Simulation summary

TM run on TlMo2O2Cl7 [P-1], neutral Tl-on-Mo antisite (5-fold site), 24-atom cell finished: total spin magnetic moment of the cell = 1 μ_B, highest spin moment of any atom = 0.628 μ_B
DFT-LDA run on ordered InP0.5Sb0.5 [Pm], neutral In_P (site 2 of 3), relative to the pure elements, supercell of 24 atoms (remark: doubtful: it includes the strain energy of another functional's geometry) finished: E_f = 1.41 eV
PET-MAD-S 1.6 (machine-learned potential) run on Sn4Sb3Te [Cmmm], I_Te, site fraction 1/4 finished: substitutional energy = -0.25 eV
HISS run on CaPd2Sn, (100) film, about 8 Å thick (on the ordered crystal's own axes), with Pb for the outermost Sn finished: workfunction = 3.55 eV